{"compound": "HgO", "space_group": "I4/mmm", "method": "r2SCAN", "spectral reflectance R(λ) at 450 nm [%]": 26, "spectral reflectance R(λ) at 550 nm [%]": 29, "spectral reflectance R(λ) at 633 nm [%]": 29, "spectral reflectance R(λ) at 650 nm [%]": 29}
{"compound": "orthorhombic Sc5TiRu6", "space_group": "Cmmm, No. 65", "method": "r2SCAN", "spectral reflectance R(λ) at 450 nm [%]": 47, "spectral reflectance R(λ) at 550 nm [%]": 46, "spectral reflectance R(λ) at 633 nm [%]": 41, "spectral reflectance R(λ) at 650 nm [%]": 39}
{"compound": "orthorhombic Y3Pt2Ge3", "space_group": "Cmcm, No. 63", "method": "r2SCAN", "spectral reflectance R(λ) at 450 nm [%]": 45, "spectral reflectance R(λ) at 550 nm [%]": 45, "spectral reflectance R(λ) at 633 nm [%]": 49, "spectral reflectance R(λ) at 650 nm [%]": 49}
{"compound": "tetragonal BaRu2B2", "space_group": "I4/mmm, No. 139", "method": "r2SCAN", "spectral reflectance R(λ) at 450 nm [%]": 36, "spectral reflectance R(λ) at 550 nm [%]": 38, "spectral reflectance R(λ) at 633 nm [%]": 38, "spectral reflectance R(λ) at 650 nm [%]": 38}
{"compound": "LaAgAl4", "space_group": "C2/m", "method": "r2SCAN", "spectral reflectance R(λ) at 450 nm [%]": 61, "spectral reflectance R(λ) at 550 nm [%]": 65, "spectral reflectance R(λ) at 633 nm [%]": 66, "spectral reflectance R(λ) at 650 nm [%]": 66}
{"compound": "monoclinic Ag3Zn7Al2", "space_group": "P2/m, No. 10", "method": "r2SCAN", "spectral reflectance R(λ) at 450 nm [%]": 79, "spectral reflectance R(λ) at 550 nm [%]": 80, "spectral reflectance R(λ) at 633 nm [%]": 79, "spectral reflectance R(λ) at 650 nm [%]": 78}
{"compound": "LaZn2Ga", "space_group": "P63/mmc", "method": "r2SCAN", "spectral reflectance R(λ) at 450 nm [%]": 57, "spectral reflectance R(λ) at 550 nm [%]": 57, "spectral reflectance R(λ) at 633 nm [%]": 63, "spectral reflectance R(λ) at 650 nm [%]": 65}
{"compound": "cubic WCr4Ir", "space_group": "F-43m, No. 216", "method": "r2SCAN", "spectral reflectance R(λ) at 450 nm [%]": 61, "spectral reflectance R(λ) at 550 nm [%]": 68, "spectral reflectance R(λ) at 633 nm [%]": 69, "spectral reflectance R(λ) at 650 nm [%]": 69}
{"compound": "orthorhombic Sc2ZrNiCu2In3", "space_group": "Amm2, No. 38", "method": "r2SCAN", "spectral reflectance R(λ) at 450 nm [%]": 50, "spectral reflectance R(λ) at 550 nm [%]": 54, "spectral reflectance R(λ) at 633 nm [%]": 57, "spectral reflectance R(λ) at 650 nm [%]": 57}
{"compound": "Ba2Zn4SnSi3", "space_group": "P-4m2", "method": "r2SCAN", "spectral reflectance R(λ) at 450 nm [%]": 56, "spectral reflectance R(λ) at 550 nm [%]": 50, "spectral reflectance R(λ) at 633 nm [%]": 48, "spectral reflectance R(λ) at 650 nm [%]": 48}
{"compound": "trigonal LaScNi2P2", "space_group": "P-3m1, No. 164", "method": "r2SCAN", "spectral reflectance R(λ) at 450 nm [%]": 42, "spectral reflectance R(λ) at 550 nm [%]": 42, "spectral reflectance R(λ) at 633 nm [%]": 43, "spectral reflectance R(λ) at 650 nm [%]": 44}
{"compound": "tetragonal Ca2Pd4ZnSi3", "space_group": "P-4m2, No. 115", "method": "r2SCAN", "spectral reflectance R(λ) at 450 nm [%]": 57, "spectral reflectance R(λ) at 550 nm [%]": 63, "spectral reflectance R(λ) at 633 nm [%]": 68, "spectral reflectance R(λ) at 650 nm [%]": 68}
{"compound": "monoclinic Mg8Pd2In", "space_group": "C2/m, No. 12", "method": "r2SCAN", "spectral reflectance R(λ) at 450 nm [%]": 75, "spectral reflectance R(λ) at 550 nm [%]": 77, "spectral reflectance R(λ) at 633 nm [%]": 77, "spectral reflectance R(λ) at 650 nm [%]": 77}
{"compound": "Y2Sc2BiSb", "space_group": "I4mm", "method": "r2SCAN+rVV10", "spectral reflectance R(λ) at 450 nm [%]": 40, "spectral reflectance R(λ) at 550 nm [%]": 32, "spectral reflectance R(λ) at 633 nm [%]": 32, "spectral reflectance R(λ) at 650 nm [%]": 34}
{"compound": "LaNbPO", "space_group": "P4/nmm", "method": "r2SCAN", "spectral reflectance R(λ) at 450 nm [%]": 49, "spectral reflectance R(λ) at 550 nm [%]": 38, "spectral reflectance R(λ) at 633 nm [%]": 33, "spectral reflectance R(λ) at 650 nm [%]": 32}
{"compound": "rhombohedral SrMgPdGa", "space_group": "R3m, No. 160", "method": "r2SCAN", "spectral reflectance R(λ) at 450 nm [%]": 47, "spectral reflectance R(λ) at 550 nm [%]": 60, "spectral reflectance R(λ) at 633 nm [%]": 60, "spectral reflectance R(λ) at 650 nm [%]": 61}
{"compound": "tetragonal La2Pd4AgGa3", "space_group": "P-4m2, No. 115", "method": "r2SCAN", "spectral reflectance R(λ) at 450 nm [%]": 47, "spectral reflectance R(λ) at 550 nm [%]": 51, "spectral reflectance R(λ) at 633 nm [%]": 58, "spectral reflectance R(λ) at 650 nm [%]": 60}
{"compound": "TaNiGe", "space_group": "Pnma", "method": "r2SCAN", "spectral reflectance R(λ) at 450 nm [%]": 48, "spectral reflectance R(λ) at 550 nm [%]": 48, "spectral reflectance R(λ) at 633 nm [%]": 50, "spectral reflectance R(λ) at 650 nm [%]": 50}
{"compound": "orthorhombic Y2Ag4Zn3", "space_group": "Fmmm, No. 69", "method": "r2SCAN", "spectral reflectance R(λ) at 450 nm [%]": 53, "spectral reflectance R(λ) at 550 nm [%]": 51, "spectral reflectance R(λ) at 633 nm [%]": 61, "spectral reflectance R(λ) at 650 nm [%]": 63}
{"compound": "tetragonal Ba2Pt3CuZn4", "space_group": "P-4m2, No. 115", "method": "r2SCAN", "spectral reflectance R(λ) at 450 nm [%]": 49, "spectral reflectance R(λ) at 550 nm [%]": 52, "spectral reflectance R(λ) at 633 nm [%]": 60, "spectral reflectance R(λ) at 650 nm [%]": 61}
{"compound": "tetragonal ordered TiPdCuIn0.5Al0.5", "space_group": "P-4m2, No. 115", "method": "r2SCAN", "spectral reflectance R(λ) at 450 nm [%]": 41, "spectral reflectance R(λ) at 550 nm [%]": 40, "spectral reflectance R(λ) at 633 nm [%]": 45, "spectral reflectance R(λ) at 650 nm [%]": 46}
{"compound": "trigonal Fe3Al2Si", "space_group": "P-3m1, No. 164", "method": "r2SCAN", "spectral reflectance R(λ) at 450 nm [%]": 39, "spectral reflectance R(λ) at 550 nm [%]": 46, "spectral reflectance R(λ) at 633 nm [%]": 51, "spectral reflectance R(λ) at 650 nm [%]": 51}
{"compound": "monoclinic LaPt2Ge2", "space_group": "P2_1/m, No. 11", "method": "r2SCAN", "spectral reflectance R(λ) at 450 nm [%]": 43, "spectral reflectance R(λ) at 550 nm [%]": 43, "spectral reflectance R(λ) at 633 nm [%]": 53, "spectral reflectance R(λ) at 650 nm [%]": 54}
{"compound": "Ba2SrLaSe4", "space_group": "P2/m", "method": "r2SCAN+rVV10", "spectral reflectance R(λ) at 450 nm [%]": 15, "spectral reflectance R(λ) at 550 nm [%]": 10, "spectral reflectance R(λ) at 633 nm [%]": 7, "spectral reflectance R(λ) at 650 nm [%]": 7}